First-principles data

NbPSe [Immm] / DFT-r2SCAN / shear elastic modulus 80 GPa / Young's modulus E 200 GPa
Li₂CoO₂ [P3̄m1] / DFT-r2SCAN / shear elastic modulus 55 GPa / Young's modulus E 143 GPa
TbRhSn [P6̄2m] / DFT-r2SCAN / shear elastic modulus 41 GPa / Young's modulus E 110 GPa
Sc₂GaS [Cmcm] / DFT-r2SCAN / shear elastic modulus 60 GPa / Young's modulus E 148 GPa
Hg₄CdTeSe₄ [I4̄m2] / DFT-PBEsol / shear elastic modulus 14 GPa / Young's modulus E 38 GPa
Fe₃Ga₄Si [P1̄] / DFT-r2SCAN / shear elastic modulus 58 GPa / Young's modulus E 148 GPa
LaZr4N5 [I4/m] / DFT-r2SCAN / shear elastic modulus 129 GPa / Young's modulus E 324 GPa
Sr₅Ti₅O₁₃ [P1̄] / DFT-r2SCAN / shear elastic modulus 78 GPa / Young's modulus E 198 GPa
V₂Mo₂C₃ [C2/m] / DFT-PBEsol / shear elastic modulus 172 GPa / Young's modulus E 424 GPa
CdInGaTe₄ [I4̄] / DFT-r2SCAN / shear elastic modulus 16.2 GPa / Young's modulus E 40.8 GPa
WMoC2 [Pmm2] / DFT-r2SCAN / shear elastic modulus 273 GPa / Young's modulus E 663 GPa
Sc₁₆PdCu₃₂Ga₁₅ [Im3̄m] / DFT-r2SCAN / shear elastic modulus 42 GPa / Young's modulus E 112 GPa